DFT results

Task: estimate the r2SCAN+rVV10 result for Rb2CdGeCl6 (Fm-3m).
Answer: average QTAIM charge of Rb 0.89 e, average QTAIM charge of Cd 1.21 e, average QTAIM charge of Ge 1.22 e and average QTAIM charge of Cl -0.70 e

Task: estimate the r²SCAN result for PbNb(PO₄)₂ (#12).
Answer: average QTAIM charge of Pb 1.59 e, average QTAIM charge of Nb 2.62 e, average QTAIM charge of P 3.88 e and average QTAIM charge of O -1.50 e

Task: estimate the r2SCAN+rVV10 result for K₂HoErTe₄ (#10).
Answer: average QTAIM charge of K 0.79 e, average QTAIM charge of Ho 1.81 e, average QTAIM charge of Er 1.81 e and average QTAIM charge of Te -1.30 e

Q: What does r²SCAN give for La₂Co₃RhAs₄ (#115)?
A: The average QTAIM charge of La is 1.55 e, the average QTAIM charge of Co is -0.05 e, the average QTAIM charge of Rh is -0.52 e and the average QTAIM charge of As is -0.61 e.

Task: estimate the r²SCAN result for Cu₈Zn₃Si (#1).
Answer: average QTAIM charge of Cu -0.08 e, average QTAIM charge of Zn 0.22 e and average QTAIM charge of Si -0.02 e

Task: estimate the r2SCAN+rVV10 result for ordered Ba₀.₅Ca₀.₅AgBi (#164).
Answer: average QTAIM charge of Ba 1.29 e, average QTAIM charge of Ca 1.41 e, average QTAIM charge of Ag -0.39 e and average QTAIM charge of Bi -0.96 e

Q: What does r2SCAN+rVV10 give for C₁₆H₁₆BrNO₄ (#9)?
A: The average QTAIM charge of C is 0.29 e, the average QTAIM charge of H is 0.09 e, the average QTAIM charge of O is -1.18 e, the average QTAIM charge of N is -1.33 e and the average QTAIM charge of Br is -0.09 e.

Q: What does r2SCAN+U give for SrNiTi(PO4)3 (R3)?
A: The average QTAIM charge of Sr is 1.73 e, the average QTAIM charge of Ni is 1.57 e, the average QTAIM charge of Ti is 2.50 e, the average QTAIM charge of P is 3.89 e and the average QTAIM charge of O is -1.46 e.